According to DFT-HSE06, the (110) surface of ScAuAgGa (F-43m) (9.2 Å film) has a work function of 4.0 eV.